Calculated properties

At the rev-vdW-DF2 level, the elementary step Al(C2H5)2* + Ti(CH3)Cl3* → Al(C2H5)2Cl* + Ti(CH3)Cl2* on the Al-terminated (110) surface of γ-TiAl (remark: a reactant or product has no intact minimum) shows a titanium-chlorine distance in the activated complex (bond being broken) of 3.38 Å, a forming Al-Cl bond distance at the TS of 2.68 Å, a ν‡ (magnitude of the imaginary frequency, fixed slab) of 88 cm⁻¹ and a Q_ads^TS (Bader, net) of -2.10 e.